At the GGA-PBEsol level, ScPb2TaO6 (space group P4/mbm) shows a heat of formation of -2.4 eV per atom. According to GGA-PBEsol, PuO (space group R-3m) has a lattice parameter a of 3.376 Å, a lattice parameter c of 8.558 Å, a crystal density of 15.34 g/cm³, a mean nearest-neighbor separation of 2.415 Å, a shortest O nearest-neighbour distance of 2.415 Å and a distance from oxygen to the furthest atom in its first coordination sphere of 2.415 Å. When PuO (fcc, Fm-3m) is measured, the density is 13.9 g/cm³. At the DSH level, MgSiO3 (space group Pbca) shows a theoretical band-gap energy of 8.8 eV. In the lab, it shows a band gap of 8.8 eV (enstatite, 300 K, normal-incidence specular reflectance). According to BLYP, Al2Se3 (space group I41md) has a theoretical band-gap energy of 2.7 eV. In the lab, Al2Se3 (α) shows a band gap of 3.1 eV.